Compound; Space group; Case; Method; Remark; Result
gas-phase dissociative electron attachment e⁻ + ZrCl(OMe) → Zr(OMe) + Cl⁻; -; -; CCSD(T)//ωB97X-D3(BJ); "not checked against measurements; a ground state's spin is unsure"; thermodynamic threshold energy at 0 K 1.46 eV
gallium zinc oxide (amorphous, 2 Ga per 1 Zn); -; "O atom (bonded to 2 Ga and 1 Zn; 2.59 Å from the defect) at interstitial H (charge -1; as H on metal; nearest metals Ga at 1.6 Å, Ga at 1.9 Å, Ga at 2.6 Å, Zn at 2.7 Å and Zn at 3.2 Å)"; r²SCAN; "not checked against measurements; a learned potential made the glass; usually not the lowest form at this charge; without the cell's charged background, about 0.2 eV higher per unit of positive charge; with the core hole its sign may differ"; "O 1s binding energy shift without final-state effects, relative to the O average in the defect-free film 0.10 eV; initial-state O 1s core-level binding energy shift relative to the same atom in the defect-free structure 0.02 eV"
Ru2Al3; I4/mmm; native ruthenium interstitial; r²SCAN; "this method missed its lab check on diffusion in compounds; a lower path may exist; uses lower magnetic states in which it wasn't relaxed"; "E_m in the basal plane 0.26 eV; activation energy for diffusion in the basal plane (formation + migration), stoichiometric crystal at 300 °C 6.65 eV; migration energy E_m (∥ c) 0.37 eV; c-axis diffusion activation energy Q, E_f + E_m, stoichiometric composition at 300 °C 6.76 eV"
electron-induced loss of a singly charged fluorine cation from gas-phase MoF4Cl leaving neutral MoF3Cl and 2 free electrons; -; -; PBE0-D3(BJ)//ωB97X-D3(BJ); not checked against measurements; thermodynamic threshold energy at 0 K 21.20 eV